DFT (r2SCAN) predicts that the recoil ejection of AlF from the surface of F/Al(111) at a coverage of 3.6 atoms/nm² (kick along the outward normal to the group AlF as a whole, which has 3 Al-Al and 2 Al-F bonds to the surface and whose Al lies 1.57 Å below the highest atom, 0.83 nm² cell at 0 K) has a mean Al-Al anchoring bond length, pre-kick of 2.85 angstrom, a mean Al-F bond length between it and the substrate before the kick of 1.79 angstrom, a length of the group's internal Al-F bond before the kick of 1.65 angstrom, a group Bader charge q_Bader before recoil of 0.63 e, an atoms-in-molecules (AIM) charge on the kicked Al before the impulse of 1.48 e and an avg. Bader charge (bonded Al neighbors, pre-kick) of 0.43 e.